Relaxed structures from a DFT study of these cases:
- an O vacancy with added 2 F near the interface of SiO2 on GaN(1-100)
- an O vacancy near the interface of SiO2 on GaN(1-100)

They can include metastable forms and reference structures, such as a clean host or a free molecule. Learned potentials proposed many of the starting structures, and made any amorphous part.

A periodic cell (F2Ga80H4N80O69Si35), relaxed in r2SCAN:
270
Lattice="12.7344 0 0 0 10.3688 0 -0.7418 0.9081 25.2844" pbc="T T T"
N 10.896 4.709 0.411
Ga 10.907 2.737 0.596
N 4.574 4.844 0.626
Ga 1.395 8.046 0.608
N 10.855 9.895 0.647
N 1.467 10.035 0.601
Ga 1.407 2.797 0.686
N 7.713 4.61 0.69
N 1.398 4.751 0.67
Ga 10.933 7.94 0.651
Ga 7.74 8.019 0.694
Ga 4.595 2.887 0.804
Ga 4.553 8.064 0.807
N 4.625 10.018 0.831
N 7.701 9.989 0.906
Ga 7.735 2.701 0.951
Ga 12.524 0.241 1.497
Ga 9.337 5.365 1.54
Ga 12.483 5.427 1.47
N 12.514 2.192 1.575
Ga 6.172 5.428 1.649
Ga 2.97 5.483 1.596
N 9.344 7.314 1.628
N 12.55 7.38 1.588
Ga 9.351 0.214 1.726
Ga 2.988 0.285 1.695
N 2.984 2.236 1.687
N 9.409 2.159 1.731
N 2.922 7.425 1.676
N 6.163 7.372 1.688
Ga 6.151 0.27 1.841
N 6.113 2.209 1.837
Ga 12.513 2.826 3.416
N 2.971 4.813 3.437
N 9.348 4.778 3.418
N 12.506 4.789 3.35
Ga 12.532 8.01 3.425
N 12.53 9.974 3.376
Ga 9.373 2.825 3.526
Ga 2.967 2.858 3.506
N 6.152 4.805 3.494
Ga 2.942 8.028 3.505
Ga 6.159 8.001 3.525
Ga 9.351 7.973 3.467
N 9.352 9.931 3.529
N 2.966 9.985 3.503
Ga 6.147 2.856 3.61
N 6.148 9.951 3.614
Ga 1.351 5.432 4.342
Ga 10.947 5.422 4.347
Ga 10.966 0.226 4.383
Ga 1.353 0.253 4.375
N 1.358 2.209 4.385
N 10.966 2.183 4.414
Ga 4.547 5.446 4.404
Ga 7.768 5.425 4.391
N 1.355 7.383 4.417
N 4.54 7.391 4.429
N 7.763 7.369 4.424
N 10.959 7.371 4.391
Ga 7.769 0.231 4.456
Ga 4.539 0.251 4.462
N 4.536 2.206 4.465
N 7.773 2.19 4.45
Ga 1.363 2.838 6.225
Ga 10.946 2.832 6.24
N 1.363 4.795 6.197
N 4.556 4.799 6.244
N 7.759 4.788 6.235
N 10.939 4.789 6.203
Ga 10.957 8.011 6.235
N 1.368 9.977 6.218
N 10.953 9.965 6.226
Ga 4.548 2.845 6.281
Ga 7.76 2.833 6.274
Ga 1.37 8.021 6.254
Ga 4.544 8.021 6.271
Ga 7.756 8.013 6.261
N 4.542 9.971 6.28
N 7.755 9.964 6.28
Ga 2.948 5.436 7.144
N -0.211 2.196 7.168
N 2.947 2.2 7.161
N 6.156 2.2 7.174
N 9.356 2.194 7.172
Ga 6.162 5.43 7.155
Ga 9.356 5.424 7.153
Ga 12.518 5.428 7.154
N -0.199 7.381 7.21
N 2.95 7.388 7.21
N 6.146 7.38 7.174
N 9.365 7.375 7.156
Ga -0.205 10.609 7.164
Ga 2.945 10.613 7.171
Ga 6.146 10.611 7.169
Ga 9.363 10.607 7.155
Ga -0.215 2.834 9
Ga 2.955 2.838 8.988
Ga 6.151 2.839 9.008
Ga 9.34 2.836 9.004
N -0.221 4.793 9.003
N 2.949 4.799 8.98
N 6.166 4.794 8.999
N 9.351 4.787 8.998
Ga 6.139 8.021 9.011
Ga 9.369 8.018 8.986
N -0.202 9.969 8.997
N 2.951 9.973 9.001
N 6.136 9.97 8.993
N 9.351 9.972 8.986
Ga -0.18 8.021 9.062
Ga 2.952 8.03 9.066
N 1.374 2.188 9.9
N 4.552 2.193 9.898
N 7.744 2.211 9.932
N 10.924 2.2 9.923
Ga 4.558 5.441 9.874
Ga 7.767 5.411 9.936
Ga 1.364 5.451 9.918
N 7.763 7.361 9.86
Ga 4.542 10.602 9.925
Ga 7.737 10.624 9.872
Ga 10.941 10.61 9.907
Ga 10.925 5.417 9.954
N 4.546 7.393 9.992
N 10.951 7.368 9.951
Ga 1.379 10.591 9.952
N 1.399 7.399 10.094
Ga 7.776 8.034 11.645
Ga 1.408 2.843 11.711
Ga 4.504 2.823 11.725
N 1.366 4.83 11.746
N 4.554 4.8 11.687
N 10.939 9.949 11.72
N 4.518 9.975 11.748
N 7.723 9.975 11.67
Ga 7.721 2.836 11.784
Ga 10.92 2.851 11.751
N 7.783 4.78 11.8
N 10.903 4.801 11.81
Ga 10.952 8.005 11.773
N 1.386 9.95 11.777
Ga 4.577 8.046 11.853
Ga 1.4 8.036 12.023
N -0.214 2.146 12.576
N 9.33 2.149 12.627
Ga 2.986 5.453 12.551
N 6.25 7.338 12.613
Ga 9.322 10.587 12.594
N 6.126 2.141 12.674
N 2.942 2.279 12.674
Ga 6.146 5.382 12.654
N 9.32 7.419 12.656
Ga -0.217 10.55 12.689
Ga 6.138 10.549 12.66
Ga -0.224 5.371 12.762
Ga 9.337 5.44 12.821
Ga 2.951 10.677 12.772
N -0.245 7.326 12.913
N 3.102 7.341 13.123
H 9.359 2.43 13.61
F 2.894 4.415 14.145
Si -0.03 2.723 14.21
O 5.892 4.4 14.167
O 6.103 9.543 14.191
O 9.168 9.777 14.192
H 2.862 10.191 14.203
Si 5.811 2.805 14.277
O -0.111 4.324 14.251
Si 6.381 7.972 14.26
Si 9.222 8.182 14.262
O -0.25 9.626 14.272
Si 12.148 8.083 14.519
Si 2.88 2.779 14.624
O 9.445 5.014 14.597
O 1.387 2.118 14.687
O 4.389 2.188 14.736
Si 3.647 7.46 14.902
O 7.835 7.599 14.897
O 10.606 7.746 14.949
O 11.521 1.969 15.014
O 5.228 7.073 14.953
O 6.816 2.199 15.349
O 3.685 8.897 15.685
O 2.889 6.389 15.845
O 0.179 7.384 15.75
F 2.835 3.281 16.169
Si 9.344 4.737 16.184
Si 11.328 2.311 16.583
O 7.884 4.184 16.579
O 10.363 3.573 16.652
Si 7.266 2.725 16.809
O 8.22 1.497 17.175
O 0.025 2.705 17.202
O 9.622 5.933 17.232
Si 3.909 9.164 17.288
O 10.753 1.048 17.405
Si 0.118 7.594 17.373
Si 2.806 6.397 17.49
O 0.428 9.173 17.554
O 2.82 10.308 17.647
O 1.258 6.58 17.922
O 6.206 2.926 17.995
O 3.628 7.713 17.96
O 5.306 9.617 17.995
Si 9.346 1.087 18.21
O 3.467 5.133 18.229
O 11.502 7.311 18.197
Si 1.455 10.009 18.468
Si 10.134 6.562 18.626
Si 0.431 2.526 18.756
O 9.033 10.024 18.801
O 0.83 0.994 19.036
O 1.617 3.517 19.085
O 8.954 7.521 19.162
Si 3.094 4.017 19.348
O 9.393 2.233 19.354
O 4.113 2.774 19.39
Si 5.705 2.555 19.481
Si 5.637 9.847 19.597
O 11.932 2.945 19.692
O 1.832 9.028 19.672
O 6.045 1.023 19.826
O 10.447 5.604 19.921
Si 8.561 8.912 19.854
O 6.946 8.988 20.059
Si 10.608 2.399 20.415
O 4.317 9.546 20.511
O 6.377 3.445 20.67
O 3.13 4.638 20.836
Si 2.915 8.764 20.821
O 3.285 7.211 20.871
O 10.931 0.919 20.951
O 8.171 5.323 21.143
O 5.472 5.836 21.214
O 9.429 9.122 21.224
Si 9.774 5.084 21.312
O 10.122 3.506 21.481
Si 6.684 4.793 21.51
Si 3.869 5.88 21.515
O 12.066 8.983 21.779
Si 10.73 9.923 21.793
O 2.074 9.13 22.144
O 10.354 5.777 22.696
Si 0.595 9.283 22.79
O 6.692 4.669 23.139
O 3.472 5.816 23.098
O 0.33 10.871 23.111
O 10.544 10.441 23.308
O 2.638 0.893 23.847
O 8.219 11.049 23.827
O 8.268 6.592 23.932
O 5.436 11.081 23.891
Si 9.876 6.47 24.092
O 5.632 6.813 24.121
Si 6.896 5.838 24.234
O 0.555 8.425 24.158
Si 9.753 1.043 24.286
Si 1.103 1.29 24.26
O 10.095 2.609 24.366
O 0.792 2.854 24.367
Si 4.039 6.632 24.36
O 10.429 7.935 24.364
Si 6.869 1.178 24.548
Si 4.037 1.309 24.504
O 4.082 2.905 24.546
O 3.487 8.116 24.519
H 7.046 8.726 24.471
O 6.963 2.752 24.668
H 0.689 5.998 24.988

A periodic cell (F2Ga80H4N80O69Si35, charge +4), relaxed in r2SCAN:
270
Lattice="12.7344 0 0 0 10.3688 0 -0.7418 0.9081 25.2844" pbc="T T T"
N 10.896 4.734 0.382
Ga 10.915 2.761 0.541
Ga 1.411 2.832 0.641
N 1.408 4.783 0.641
Ga 10.955 7.976 0.608
Ga 1.396 8.081 0.618
N 10.863 9.921 0.627
N 1.477 10.063 0.585
N 7.718 4.65 0.689
N 4.595 4.885 0.669
Ga 7.739 8.064 0.73
Ga 4.599 2.926 0.772
Ga 4.543 8.117 0.8
N 4.629 10.056 0.808
Ga 7.739 2.737 0.893
N 7.705 10.01 0.877
Ga 12.486 5.448 1.425
Ga 12.531 0.273 1.458
N 12.517 2.22 1.536
Ga 9.353 5.38 1.503
Ga 2.966 5.509 1.582
N 9.353 7.337 1.584
N 12.546 7.4 1.574
Ga 2.99 0.324 1.664
Ga 9.366 0.251 1.683
N 9.412 2.186 1.685
N 2.989 2.27 1.651
Ga 6.187 5.454 1.655
N 6.167 7.406 1.665
N 2.923 7.453 1.669
Ga 6.152 0.31 1.805
N 6.128 2.239 1.801
N 12.503 4.809 3.312
N 12.528 9.998 3.343
Ga 12.51 2.85 3.369
N 2.967 4.836 3.42
N 9.349 4.801 3.383
Ga 9.353 8.008 3.425
Ga 12.527 8.038 3.389
Ga 2.964 2.884 3.467
Ga 9.372 2.852 3.476
N 6.159 4.827 3.489
Ga 6.158 8.039 3.505
Ga 2.938 8.059 3.482
N 2.968 10.011 3.475
N 9.351 9.954 3.488
Ga 6.154 2.882 3.577
N 6.154 9.979 3.583
Ga 1.348 0.277 4.333
Ga 10.967 0.253 4.338
N 1.354 2.228 4.342
Ga 1.341 5.447 4.304
Ga 10.946 5.436 4.302
N 10.95 7.387 4.342
Ga 4.537 0.28 4.422
Ga 7.777 0.261 4.416
N 4.54 2.228 4.42
N 7.782 2.211 4.412
N 10.961 2.202 4.369
Ga 7.78 5.443 4.359
Ga 4.543 5.463 4.372
N 1.348 7.4 4.374
N 4.543 7.41 4.385
N 7.771 7.389 4.374
Ga 10.928 2.847 6.193
Ga 1.352 2.852 6.176
Ga 4.548 2.861 6.238
Ga 7.767 2.851 6.236
N 1.348 4.805 6.156
N 4.554 4.811 6.208
N 7.765 4.8 6.195
N 10.921 4.798 6.152
Ga 1.354 8.038 6.197
Ga 4.546 8.039 6.22
Ga 7.768 8.033 6.209
Ga 10.932 8.031 6.176
N 1.356 9.989 6.175
N 4.544 9.985 6.239
N 7.761 9.977 6.236
N 10.938 9.978 6.18
Ga 2.935 0.256 7.115
Ga 6.151 0.26 7.116
Ga 9.361 0.255 7.128
Ga 12.515 0.255 7.112
N 2.942 2.207 7.103
N 6.161 2.209 7.121
N 12.507 2.201 7.111
Ga 2.937 5.44 7.088
Ga 6.167 5.436 7.104
Ga 9.353 5.433 7.123
Ga 12.495 5.432 7.096
N 2.943 7.392 7.12
N 6.157 7.386 7.095
N 9.361 7.384 7.116
N 12.509 7.384 7.127
N 9.353 2.205 7.151
Ga -0.255 2.833 8.938
Ga 2.945 2.841 8.927
N 2.937 4.797 8.925
N 6.18 4.79 8.937
N 12.467 4.785 8.933
Ga 6.18 8.033 8.921
N -0.234 9.971 8.942
N 2.94 9.967 8.942
N 6.151 9.974 8.934
Ga 6.167 2.842 8.954
Ga 9.332 2.84 8.996
N 9.34 4.787 8.959
Ga -0.251 8.031 8.961
Ga 2.937 8.023 8.964
Ga 9.361 8.025 8.952
N 9.345 9.977 8.953
N 1.35 2.17 9.806
N 4.554 2.184 9.815
Ga 1.319 5.434 9.819
Ga 4.57 5.425 9.791
N 4.57 7.379 9.808
N 7.761 7.362 9.816
Ga 4.543 10.603 9.835
N 7.73 2.214 9.928
N 10.92 2.2 9.92
Ga 7.765 5.408 9.908
Ga 10.901 5.413 9.931
N 1.335 7.384 9.896
N 10.933 7.367 9.916
Ga 1.356 10.586 9.878
Ga 7.736 10.632 9.851
Ga 10.929 10.612 9.894
Ga 1.314 2.812 11.594
Ga 4.573 2.799 11.626
N 4.582 4.745 11.604
N 1.292 4.76 11.635
Ga 7.778 8.03 11.612
N 7.718 9.976 11.643
Ga 4.619 8.057 11.659
N 10.931 9.945 11.701
N 1.351 9.96 11.712
N 4.538 9.984 11.657
Ga 7.706 2.838 11.797
Ga 10.914 2.844 11.765
N 7.77 4.777 11.762
N 10.874 4.79 11.782
Ga 1.293 8.032 11.806
Ga 10.931 7.995 11.758
N 2.984 7.27 12.214
Ga 2.949 5.397 12.301
N 2.93 2.236 12.493
N 6.216 7.346 12.531
N -0.193 2.134 12.621
N 9.318 2.142 12.631
Ga 6.138 5.392 12.612
N 9.305 7.399 12.625
Ga 6.138 10.557 12.636
Ga 9.314 10.578 12.589
N 6.08 2.146 12.727
Ga -0.25 5.378 12.709
Ga -0.24 10.534 12.7
Ga 2.955 10.555 12.666
Ga 9.311 5.42 12.833
N -0.243 7.322 12.861
H 9.343 2.422 13.616
F 2.843 4.483 14.043
Si 2.872 2.797 14.117
O 6.05 9.55 14.141
Si -0.016 2.784 14.248
O -0.191 4.371 14.22
O 5.985 4.447 14.152
Si 6.338 7.982 14.19
Si 9.218 8.159 14.241
O 9.173 9.755 14.174
H 2.991 10.287 14.177
Si 5.779 2.878 14.336
O -0.214 9.596 14.262
F 2.648 7.806 14.422
Si 12.182 8.051 14.53
O 9.341 4.949 14.598
O 1.493 2.405 14.79
O 4.248 2.512 14.826
O 5.168 7.079 14.842
O 7.793 7.595 14.818
O 10.62 7.705 14.893
O 11.659 1.923 15.088
O 6.613 2.156 15.469
Si 3.787 7.533 15.507
O 0.195 7.379 15.796
Si 9.292 4.66 16.198
O 4.063 8.951 16.193
O 3.227 6.324 16.376
Si 11.356 2.272 16.647
O 10.36 3.514 16.6
O 7.849 4.069 16.634
Si 7.251 2.599 16.895
O 8.293 1.4 17.062
O 9.574 5.877 17.22
O 0.016 2.714 17.325
O 10.785 0.988 17.445
Si 0.137 7.566 17.431
O 0.529 9.121 17.66
Si 3.994 9.24 17.776
Si 2.855 6.431 17.959
O 2.854 10.365 17.991
O 1.251 6.572 18.077
Si 9.347 1.042 18.202
O 6.315 2.665 18.194
O 11.466 7.295 18.157
O 3.595 7.799 18.44
O 5.387 9.684 18.426
Si 10.093 6.553 18.596
O 3.472 5.143 18.676
Si 1.424 9.997 18.671
Si 0.384 2.496 18.889
O 8.935 10.055 18.905
O 8.923 7.537 19.111
O 0.664 0.935 19.168
O 1.663 3.369 19.207
O 9.383 2.256 19.28
O 4.174 2.698 19.547
Si 3.098 3.881 19.626
Si 5.762 2.462 19.696
O 11.9 2.989 19.807
O 10.394 5.609 19.904
Si 8.574 8.874 19.929
O 1.783 9.063 19.924
Si 5.696 9.81 20.025
O 6.041 0.992 20.302
Si 10.524 2.426 20.422
O 7.009 8.925 20.37
O 6.429 3.47 20.777
O 4.353 9.367 20.85
O 10.827 0.942 20.974
O 3.079 7.054 21.004
Si 2.9 8.649 21.002
O 3.085 4.422 21.144
O 8.11 5.454 21.166
Si 9.702 5.117 21.29
O 5.373 5.819 21.271
O 9.512 9.023 21.251
O 9.964 3.524 21.465
Si 6.657 4.857 21.55
Si 3.786 5.77 21.644
O 12.093 8.998 21.768
Si 10.745 9.921 21.786
O 2.085 9.05 22.338
O 10.312 5.787 22.681
Si 0.563 9.267 22.829
O 0.33 10.863 23.12
O 6.69 4.755 23.188
O 3.474 5.775 23.241
O 10.57 10.418 23.32
O 2.645 0.937 23.822
O 8.23 11.032 23.805
O 5.443 11.089 23.867
O 8.264 6.715 23.968
Si 9.874 6.504 24.059
Si 1.11 1.319 24.235
Si 6.899 5.935 24.248
O 5.639 6.93 24.168
O 0.475 8.404 24.2
Si 9.767 1.051 24.251
O 10.102 2.616 24.33
O 0.785 2.877 24.337
O 10.467 7.954 24.346
Si 4.05 6.677 24.414
Si 6.878 1.196 24.498
Si 4.049 1.342 24.466
O 4.125 2.935 24.529
O 3.451 8.148 24.539
H 7.094 8.755 24.473
O 6.999 2.767 24.622
H 0.705 6.035 24.96

A periodic cell (F2Ga80H4N80O69Si35), relaxed in r2SCAN:
270
Lattice="12.7344 0 0 0 10.3688 0 -0.7418 0.9081 25.2844" pbc="T T T"
N 10.891 4.704 0.416
Ga 10.908 2.731 0.59
N 4.573 4.85 0.626
Ga 1.394 8.05 0.608
N 10.852 9.892 0.65
N 1.466 10.041 0.598
Ga 1.406 2.802 0.684
N 7.709 4.616 0.69
N 1.396 4.755 0.668
Ga 10.934 7.939 0.652
Ga 7.74 8.023 0.69
Ga 4.595 2.893 0.802
Ga 4.552 8.07 0.806
N 4.625 10.024 0.825
Ga 7.734 2.706 0.945
N 7.7 9.993 0.899
Ga 12.522 0.243 1.495
Ga 9.334 5.367 1.543
Ga 12.481 5.429 1.47
N 12.514 2.194 1.573
Ga 2.968 5.488 1.595
N 9.341 7.316 1.624
N 12.551 7.381 1.588
Ga 9.348 0.217 1.723
Ga 2.988 0.29 1.691
N 2.984 2.241 1.682
N 9.408 2.161 1.724
Ga 6.17 5.434 1.651
N 2.922 7.429 1.674
N 6.162 7.377 1.683
Ga 6.151 0.274 1.835
N 6.114 2.213 1.833
N 12.506 4.792 3.348
Ga 12.513 2.829 3.413
N 2.973 4.817 3.434
N 9.346 4.781 3.418
Ga 12.534 8.013 3.424
N 12.531 9.977 3.373
Ga 9.375 2.828 3.52
Ga 2.969 2.862 3.502
N 6.154 4.809 3.493
Ga 2.943 8.032 3.502
Ga 6.161 8.006 3.522
Ga 9.351 7.976 3.463
N 9.353 9.934 3.525
N 2.969 9.989 3.498
Ga 6.152 2.86 3.607
N 6.152 9.956 3.608
Ga 1.353 5.435 4.339
Ga 10.945 5.425 4.344
Ga 10.966 0.229 4.378
Ga 1.355 0.256 4.369
N 1.359 2.212 4.378
N 7.778 2.195 4.449
N 10.965 2.186 4.409
Ga 7.768 5.429 4.395
Ga 4.549 5.451 4.401
N 1.358 7.386 4.413
N 4.542 7.396 4.424
N 7.764 7.373 4.42
N 10.959 7.375 4.385
Ga 7.773 0.235 4.453
Ga 4.543 0.256 4.456
N 4.54 2.21 4.457
Ga 1.365 2.842 6.217
Ga 10.945 2.837 6.235
N 1.366 4.797 6.192
N 4.561 4.804 6.239
N 7.759 4.794 6.24
N 10.936 4.792 6.196
Ga 1.373 8.023 6.25
Ga 10.958 8.014 6.23
N 1.372 9.979 6.21
N 10.954 9.968 6.219
Ga 7.771 2.841 6.273
Ga 4.556 2.851 6.273
Ga 4.548 8.025 6.267
Ga 7.76 8.017 6.256
N 4.551 9.976 6.271
N 7.762 9.97 6.275
N 2.954 2.201 7.145
Ga 2.954 5.44 7.139
Ga 12.517 5.432 7.144
N 9.367 7.38 7.15
N 6.165 2.206 7.167
N 9.362 2.202 7.183
N 12.523 2.195 7.155
Ga 6.161 5.436 7.163
Ga 9.359 5.429 7.158
N -0.197 7.383 7.199
N 2.956 7.391 7.203
N 6.15 7.387 7.168
Ga -0.203 10.609 7.153
Ga 2.952 10.615 7.158
Ga 6.154 10.617 7.16
Ga 9.368 10.614 7.153
Ga -0.221 2.84 8.981
Ga 2.964 2.846 8.964
Ga 9.355 2.848 9.023
Ga 6.171 2.856 8.994
N -0.226 4.795 8.983
N 2.958 4.801 8.971
N 6.157 4.807 9.012
N 9.354 4.796 9.002
Ga 6.146 8.026 9.005
Ga 9.375 8.026 8.978
N -0.202 9.964 8.985
N 2.967 9.971 8.986
N 6.15 9.979 8.984
N 9.361 9.982 8.983
Ga -0.18 8.014 9.054
Ga 2.96 8.024 9.062
N 1.378 2.165 9.85
N 4.568 2.205 9.874
N 7.749 2.224 9.947
Ga 1.363 5.438 9.903
Ga 7.767 5.421 9.939
Ga 4.542 5.451 9.911
N 7.769 7.373 9.855
N 10.949 7.375 9.937
Ga 1.384 10.577 9.918
Ga 4.556 10.611 9.901
Ga 7.748 10.637 9.867
Ga 10.952 10.623 9.905
N 10.943 2.213 9.951
Ga 10.935 5.42 9.969
N 4.558 7.401 9.985
N 1.404 7.388 10.081
Ga 1.375 2.841 11.627
Ga 7.789 8.047 11.64
Ga 4.566 2.885 11.663
N 1.351 4.767 11.688
N 4.498 4.841 11.745
N 1.399 9.932 11.744
N 4.55 9.979 11.721
N 7.737 9.995 11.665
N 10.949 9.964 11.713
Ga 7.737 2.859 11.802
Ga 10.964 2.882 11.796
N 7.771 4.796 11.8
N 10.925 4.821 11.818
Ga 4.607 8.042 11.845
Ga 10.949 8.013 11.757
Ga 1.39 8.018 12.012
N 2.97 2.22 12.521
N -0.139 2.107 12.616
N 9.353 2.171 12.648
N 6.276 7.357 12.618
N 9.323 7.44 12.649
Ga 6.156 10.567 12.646
Ga 9.34 10.608 12.584
N 6.111 2.159 12.707
Ga 6.135 5.4 12.674
Ga 2.85 5.511 12.688
Ga -0.201 10.521 12.682
Ga 2.972 10.573 12.692
Ga 9.35 5.455 12.808
Ga -0.15 5.382 12.865
N -0.287 7.363 12.865
N 3.175 7.444 13.102
H 9.361 2.443 13.634
F 1.427 5.795 13.988
Si -0.012 2.713 14.249
Si 2.97 2.668 14.171
O 12.207 4.209 14.248
F 3.225 4.288 14.206
O 5.956 4.406 14.198
O 6.103 9.581 14.183
O 9.198 9.805 14.184
H 2.861 10.377 14.202
Si 5.821 2.822 14.319
Si 6.405 8.011 14.257
Si 9.241 8.207 14.253
O -0.157 9.608 14.266
Si 12.172 8.077 14.5
O 9.28 5.102 14.597
O 4.353 2.241 14.844
O 1.526 2.478 14.811
Si 3.674 7.504 14.897
O 7.852 7.662 14.911
O 10.624 7.771 14.939
O 5.257 7.123 14.963
O 11.779 1.731 15.105
O 6.786 2.185 15.405
O 3.681 8.937 15.695
O 0.172 7.382 15.754
O 2.989 6.409 15.874
Si 9.297 4.677 16.143
O 10.201 3.35 16.327
Si 11.293 2.221 16.56
O 7.843 4.185 16.654
Si 7.236 2.717 16.867
O 8.151 1.47 17.267
O -0.173 2.84 17.334
O 9.757 5.75 17.263
Si 3.911 9.19 17.3
O 10.713 0.963 17.381
Si 0.129 7.582 17.368
Si 2.843 6.42 17.501
O 0.436 9.161 17.555
O 2.817 10.333 17.661
O 1.288 6.584 17.916
O 6.141 2.92 18.023
O 3.642 7.743 17.993
O 5.309 9.648 18.003
Si 9.342 1.075 18.234
O 3.476 5.113 18.211
O 11.524 7.287 18.208
Si 1.443 10.019 18.464
Si 10.167 6.511 18.623
Si 0.382 2.552 18.821
O 9.038 10.041 18.89
O 0.775 1.003 18.982
O 1.634 3.496 19.021
O 8.965 7.499 19.08
O 9.49 2.289 19.298
Si 3.083 4.026 19.363
Si 5.695 2.546 19.524
O 4.101 2.784 19.47
Si 5.649 9.84 19.607
O 1.828 9.068 19.688
O 6.054 1.016 19.861
O 12.011 2.933 19.919
Si 8.566 8.856 19.852
O 10.45 5.6 19.957
O 6.947 8.947 20.047
Si 10.602 2.394 20.474
O 4.325 9.549 20.52
O 6.399 3.435 20.693
O 3.056 4.676 20.834
Si 2.913 8.785 20.83
O 3.276 7.23 20.879
O 10.825 0.886 20.978
O 8.15 5.359 21.146
O 5.437 5.809 21.206
O 9.433 9.012 21.235
Si 9.748 5.082 21.333
O 10.04 3.493 21.51
Si 6.674 4.798 21.518
Si 3.839 5.89 21.521
O 12.067 8.982 21.777
Si 10.7 9.873 21.808
O 2.073 9.149 22.154
O 10.343 5.762 22.713
Si 0.589 9.293 22.792
O 6.687 4.68 23.144
O 3.456 5.821 23.104
O 0.317 10.882 23.111
O 10.528 10.393 23.325
O 2.633 0.904 23.842
O 8.217 11.053 23.819
O 8.265 6.602 23.939
O 5.433 11.09 23.884
Si 9.871 6.465 24.104
O 5.625 6.82 24.115
Si 6.892 5.849 24.238
O 0.552 8.434 24.158
Si 9.753 1.03 24.286
Si 1.097 1.298 24.258
O 10.11 2.593 24.362
O 0.789 2.862 24.364
Si 4.034 6.639 24.362
O 10.437 7.924 24.371
Si 6.867 1.184 24.542
Si 4.035 1.316 24.499
O 4.082 2.912 24.542
O 3.483 8.123 24.517
H 7.043 8.731 24.467
O 6.966 2.757 24.661
H 0.687 6.003 24.986
